DFT results

the filling of voids (r2SCAN) predicts that Cu3Au3Ta2Se8 [R3m] (element: Cu) has a number of Cu atoms inserted per formula unit of 3.